DFT results

According to r2SCAN, Ca6Ag16P (space group Im-3m) has a reflectance (450 nm) of 60 %, a reflectance (550 nm) of 67 %, a reflectance (633 nm) of 73 % and a reflectance (650 nm) of 74 %. According to r2SCAN, orthorhombic Ir1 Pd1 Te3 (space group Cmc2_1, no. 36) has a reflectance (450 nm) of 45 %, a reflectance (550 nm) of 44 %, a reflectance (633 nm) of 46 % and a reflectance (650 nm) of 47 %. According to r2SCAN, orthorhombic Au2 Ir1 La5 N1 (space group Cmc2_1, no. 36) has an electrons per atom (filled shells, Au 5d) of 9.6, a band centre from the Fermi level (filled shells, Au 5d) of -4.87 eV, an electrons per atom (filled shells, N 2p) of 3.8 and a band centre from the Fermi level (filled shells, N 2p) of -3.14 eV. According to r2SCAN, monoclinic B1 Ir1 Pt1 (space group P2_1/m, no. 11) has a unscreened plasma energy of free electrons of 6.63 eV, a least unscreened plasma energy over polarisations of 6.23 eV, a plasmonic quality −ε1/ε2 at 633 nm of 0.61, a sunlight absorbed by an opaque piece of 30 %, a daylight through a 10 nm film of 27 % and a width of hyperbolic range of 0.00 eV. According to r2SCAN+U, InGaUCl6 (space group P-31c) has a formation energy of -1.5 eV/atom. At the r2SCAN level, Ca2MnPt4Ga3 (space group P-4m2) shows a nearest neighbours (Pt–Ga) of 2.48 Å, a nearest neighbours (Mn–Pt) of 2.57 Å and a nearest neighbours (Ca–Pt) of 3.17 Å. According to r2SCAN+rVV10 shifted to the HSE06 gap, RbLiPaS3 (space group Cmcm) has a refractive index at 589 nm (along a) of 2.28, a refractive index at 589 nm (along b) of 2.07 and a refractive index at 589 nm (along c) of 2.21. At the r2SCAN+U+rVV10 level, Rb2NiBr5 (space group I4mm) shows a gap slope with pressure of -18.4 meV/GPa, a theoretical gap slope with log volume of 0.31 eV, a theoretical least direct gap slope with log volume of 0.20 eV, a log moment slope with log volume of 0.32 and a hydrostatic bulk modulus of 16.8 GPa. According to r2SCAN+rVV10, monoclinic S6 Te2 Zr1 (space group C2/m, no. 12) has an electron mass within layers of 0.37 m_e, an electron density of states mass of 1.7 m_e, an effective density of conduction states at 300 K of 5.7e+19 per cm³, a distance to the next conduction band of 0.07 eV, a hole mass of 0.50 m_e and a hole mass within layers of 0.34 m_e. At the r2SCAN+rVV10 level, monoclinic Ba6 Pd1 S5 (space group C2/m, no. 12) shows a distance to the next valence band of 0.94 eV. According to r2SCAN, LaCuNb2O7Cl (space group Pbam) has a magnetic moment of 0.0 μB/atom. According to r2SCAN+rVV10, monoclinic Sb1 Se4 Ta1 (space group C2/m, no. 12) has a volume of 26 Å³/atom. According to r2SCAN, tetragonal Au1 In1 Zr6 (space group P4/mmm, no. 123) has a unscreened plasma energy of free electrons of 3.43 eV, a least unscreened plasma energy over polarisations of 3.15 eV, a lowest plasmon of 15.78 eV, a plasmonic quality −ε1/ε2 at 633 nm of 0.57, a sunlight absorbed by an opaque piece of 36 % and a daylight through a 10 nm film of 25 %. According to r2SCAN, monoclinic Ag1 Zr4 (space group C2/m, no. 12) has a volume of 22 Å³/atom. According to r2SCAN, GaPOS3 (space group P1) has an electron density of states mass of 2.0 m_e, an effective density of conduction states at 300 K of 7.3e+19 per cm³, a distance to the next conduction band of 0.32 eV, a hole mass of 1.8 m_e, a hole density of states mass of 4.2 m_e and an effective density of valence states at 300 K of 2.1e+20 per cm³. At the r2SCAN+rVV10 level, tetragonal I4 O12 Pu1 (space group P4_2/n, no. 86) shows a site moments (Pu) of 3.64 μB.